MACE-MPA-0 (machine-learned potential) predicts that NbVAl2 (P4/mmm) has a formation energy per atom of -0.27 eV/atom.

MS-PBEl predicts that a neutral vanadium-on-palladium antisite defect (site 4 of 5) in VPd14Al (P4/mmm) (simulation box of 32 atoms) has a density of states N(E) averaged over approximately EF ± 0.4 eV of 0.977 states/eV per atom, a spin polarisation in the vicinity of the Fermi level of 15.57 %, a net spin magnetisation per cell of 3.845 μB and a maximum atom-resolved spin moment of 1.516 μB.

vdW-DF-cx gives TiAu2Zn2 (Cmcm) a density of states N(E) averaged over approximately EF ± 0.2 eV of 0.410 states/eV per atom.

HISS predicts that the neutral boron interstitial in Sc2Pd2Ag (P4/mbm) (simulation box of 30 atoms) has a density of states N(E) averaged over approximately EF ± 0.4 eV of 0.440 states/eV per atom.